DFT results

Compound	Functional	Sn-C distance (reacting bond in the first reactant) [Å]	Sn-C Mayer bond order (reacting bond in the first reactant)	Hirshfeld charge on the Sn in the first reactant [e]	H-Cl distance (reacting bond in the second reactant) [Å]	H-Cl Mayer bond order (reacting bond in the second reactant)
gas-phase reaction Sn(CH₃)₃Cl + HCl → Sn(CH₃)₂Cl₂ + CH₄	ωB97X-D3(BJ)	2.12	1.05	0.54	1.28	0.99